| formula | space group | case | theory | remark | result |
|---|---|---|---|---|---|
| VAlB | Cmcm | same cell size and shape as MoAlB | GGA-PBEsol | - | density of states within about 0.2 eV of the Fermi level 0.595 states/eV per atom |
| TaVN2 | Imm2 | - | LDA | doubtful | density of states within about 0.2 eV of the Fermi level 0.105 states/eV per atom |
| CrB-type VB | - | - | GGA-PBEsol | - | density of states within about 0.2 eV of the Fermi level 0.298 states/eV per atom; mean Fermi velocity 3.920 10⁵ m/s; Drude plasma energy (mean over directions) 4.148 eV; resistivity times mean free path, ρλ (mean over directions) 12.96 10⁻¹⁶ Ω m² |
| AlB2-type MgB2 | P6/mmm | -0.5% uniaxial strain along [11-20] | LDA (VWN) | - | density of states within about 0.2 eV of the Fermi level 0.233 states/eV per atom; mean Fermi velocity 8.403 10⁵ m/s |
| MgSnO2 | P-4m2 | - | GGA-PBE | doubtful | density of states within about 0.2 eV of the Fermi level 0.064 states/eV per atom |
| NaCl-type ScSe | - | - | GGA-PBEsol | - | density of states within about 0.2 eV of the Fermi level 0.591 states/eV per atom; mean Fermi velocity 6.696 10⁵ m/s; Drude plasma energy (mean over directions) 6.119 eV; resistivity times mean free path, ρλ (mean over directions) 9.335 10⁻¹⁶ Ω m² |
| SrB2 | P6/mmm | - | r²SCAN | - | density of states within about 0.2 eV of the Fermi level 0.447 states/eV per atom; mean Fermi velocity 4.225 10⁵ m/s; Drude plasma energy (mean over directions) 4.304 eV; Drude plasma energy (in the basal plane) 4.836 eV; Drude plasma energy (along c) 2.967 eV; resistivity times mean free path, ρλ (mean over directions) 13.27 10⁻¹⁶ Ω m² |
| IrCuAl2 | P4/mmm | - | GGA-PBE | - | density of states within about 0.2 eV of the Fermi level 0.276 states/eV per atom; mean Fermi velocity 7.049 10⁵ m/s |
| VNbC2 | P-6m2 | - | r²SCAN | - | density of states within about 0.2 eV of the Fermi level 0.562 states/eV per atom; mean Fermi velocity 4.548 10⁵ m/s; Drude plasma energy (mean over directions) 5.355 eV; Drude plasma energy (in the basal plane) 4.627 eV; Drude plasma energy (along c) 6.575 eV; resistivity times mean free path, ρλ (mean over directions) 8.472 10⁻¹⁶ Ω m² |
| TaVC2 | P-6m2 | on the lattice of TaNbC2 | LDA | - | density of states within about 0.2 eV of the Fermi level 1.079 states/eV per atom; mean Fermi velocity 2.524 10⁵ m/s; largest spin moment on one atom 0.000 μB |
| Co2HfSi2 | I4/mmm | - | LDA | - | density of states within about 0.2 eV of the Fermi level 0.503 states/eV per atom |
| RuWN | P4/nmm | - | r²SCAN | - | density of states within about 0.2 eV of the Fermi level 0.651 states/eV per atom; Drude plasma energy (mean over directions) 5.939 eV; Drude plasma energy (in the basal plane) 6.816 eV; Drude plasma energy (along c) 3.592 eV; resistivity times mean free path, ρλ (mean over directions) 7.620 10⁻¹⁶ Ω m²; resistivity times mean free path, ρλ (in the basal plane) 5.915 10⁻¹⁶ Ω m² |
| LiPd2Sn | Fm-3m | same cell size and shape as ScPd2Sn | GGA-PBEsol | - | density of states within about 0.2 eV of the Fermi level 0.445 states/eV per atom; mean Fermi velocity 7.984 10⁵ m/s |
| hexagonal WC | P-6m2 | -1.2% uniaxial deformation along [0001] | r²SCAN | - | density of states within about 0.2 eV of the Fermi level 0.138 states/eV per atom; energy relative to the unstrained cell 4.547 meV/atom; uniaxial stress, positive in tension -11.62 GPa |
| Ag2Ga3 | P-3m1 | - | LDA | - | density of states within about 0.2 eV of the Fermi level 0.389 states/eV per atom |
| Ti2CSn MAX phase | P6_3/mmc | - | r²SCAN | - | density of states within about 0.2 eV of the Fermi level 0.435 states/eV per atom |